{"compound": "vacuum-separated Hf0.5Zr0.5O2 (011) slab containing 8 cation planes and constructed from the non-centrosymmetric orthorhombic structure (space group Pca2_1)", "system": "1×2 slab, polar along c, layer-by-layer Hf/Zr ordering, each 75 Å² cell carrying 1 added OH⁻ on its positive face and as many H⁺ on its negative face", "method": "r2SCAN+rVV10", "remark": "not checked against measurements", "mean d(M–O_2c) at the P⁻ surface [angstrom]": 2.01, "mean net atomic charge from Bader analysis for oxygen bonded to 2 cations on the face at the negative end of the polarisation [e]": -1.28, "mean d(M–O_3c) at the P⁻ surface [angstrom]": 2.11, "mean net atomic charge from Bader analysis for oxygen bonded to 3 cations on the face at the negative end of the polarisation [e]": -1.30, "mean bond distance to the cation for 1-coordinate OH on the negatively polarised face [angstrom]": 1.95, "⟨q_Bader⟩ for OH coordinated by 1 cation on the negative polar face [e]": -0.64}
{"compound": "vacuum-separated HfO2 (011) slab containing 8 cation planes and constructed from the non-centrosymmetric orthorhombic structure (space group Pca2_1)", "system": "polar c axis, -1.5% in-plane biaxial strain, 1 OH⁻ on the P+ face and 1 H⁺ on the P− face per 36 Å²", "method": "r2SCAN+rVV10", "remark": "not checked against measurements", "average bond length d_avg of O coordinated to 2 metal atoms at the surface with positive polarization charge [angstrom]": 1.97, "mean Bader charge q_B of μ_2-O at the surface on the positive side of the polarization [e]": -1.25, "average bond length d_avg of O coordinated to 3 metal atoms at the surface with positive polarization charge [angstrom]": 2.08, "mean Bader charge q_B of μ_3-O at the surface on the positive side of the polarization [e]": -1.29, "average bond length of OH coordinated to 1 cation on the positively polarized surface [angstrom]": 1.95, "mean q_Bader of OH bound to 1 cation (P+ surface) [e]": -0.64}
{"compound": "unsupported 4-cation-layer slab model of the rutile (P42/mnm) SnO2 (100) surface", "system": "clean slab", "method": "r2SCAN+rVV10", "remark": "not checked against measurements", "mean surface M–(μ_2-O) bond distance [angstrom]": 2.00, "average Bader charge of surface O_2c [e]": -1.16, "mean surface M–(μ_3-O) bond distance [angstrom]": 2.10, "average Bader charge of surface O_3c [e]": -1.27}
{"compound": "a free-standing (010) film of 12 cation layers cut from polar orthorhombic (Pca21) ZrO2", "system": "polar axis c, bare", "method": "r2SCAN+rVV10", "remark": "not checked against measurements", "mean surface M–(μ_2-O) bond distance [angstrom]": 1.99, "average Bader charge of surface O_2c [e]": -1.23, "mean surface M–(μ_4-O) bond distance [angstrom]": 2.23, "average Bader charge of surface O_4c [e]": -1.38}